First-principles data

compound & space group & functional & result \\
\hline
Ta2SnB (tantalum tin boride) & No. 194 & r2SCAN & interband contribution to ε2 at 3 eV 15; interband contribution to ε2 at 5 eV 14 \\
intermetallic Y4CoAu3 & No. 123 & r2SCAN & interband contribution to ε2 at 3 eV 8.9; interband contribution to ε2 at 5 eV 7.9 \\
intermetallic LaZnGa3 & No. 107 & r2SCAN & interband contribution to ε2 at 3 eV 20; interband contribution to ε2 at 5 eV 6.6 \\
intermetallic La6Ag5Al & No. 65 & r2SCAN & interband contribution to ε2 at 3 eV 8.1; interband contribution to ε2 at 5 eV 5.0 \\
intermetallic ZrRh3Al2 & No. 123 & r2SCAN & interband contribution to ε2 at 3 eV 13; interband contribution to ε2 at 5 eV 9.0 \\
intermetallic Ca2Pt4Ga3Bi & No. 115 & r2SCAN & interband contribution to ε2 at 3 eV 7.7; interband contribution to ε2 at 5 eV 7.4 \\
Pd3CuZn & Cmcm & r2SCAN & interband contribution to ε2 at 3 eV 10; interband contribution to ε2 at 5 eV 5.6 \\
La2Zn2N3 (lanthanum zinc nitride) & No. 12 & r2SCAN & interband contribution to ε2 at 3 eV 6.1; interband contribution to ε2 at 5 eV 9.2 \\
intermetallic Mg2Ni & No. 140 & r2SCAN & interband contribution to ε2 at 0.5 eV 74; interband contribution to ε2 at 0.75 eV 34; interband contribution to ε2 at 1 eV 17; interband contribution to ε2 at 1.25 eV 13; interband contribution to ε2 at 1.5 eV 14; interband contribution to ε2 at 2 eV 16 \\
intermetallic Hf3Ni5 & No. 63 & r2SCAN & interband contribution to ε2 at 0.5 eV 87; interband contribution to ε2 at 0.75 eV 65; interband contribution to ε2 at 1 eV 54; interband contribution to ε2 at 1.25 eV 44; interband contribution to ε2 at 1.5 eV 32; interband contribution to ε2 at 2 eV 22 \\
intermetallic ZrNbAl2 & No. 62 & r2SCAN & interband contribution to ε2 at 0.5 eV 60; interband contribution to ε2 at 0.75 eV 45; interband contribution to ε2 at 1 eV 33; interband contribution to ε2 at 1.25 eV 30; interband contribution to ε2 at 1.5 eV 28; interband contribution to ε2 at 2 eV 20 \\
Sc6TeSe2S3 & No. 12 & r2SCAN & interband contribution to ε2 at 0.5 eV 63; interband contribution to ε2 at 0.75 eV 22; interband contribution to ε2 at 1 eV 11; interband contribution to ε2 at 1.25 eV 9.7; interband contribution to ε2 at 1.5 eV 13; interband contribution to ε2 at 2 eV 9.2 \\